DFT results

unsupported (011) nanosheet comprising 8 cationic layers of orthorhombic Pca21-ZrO2, polar axis ∥ c, 1×2 cell (76 Å²), F⁻ added on the (+) face and O→F substitution on the (−) face, 1 each per cell
functional: PBEsol on r²SCAN+rVV10 geometries
remark: not checked against measurements; it may have no barrier to the lower form; only metastable
vacuum-level shift on going from the negatively to the positively polarised face: -0.09 eV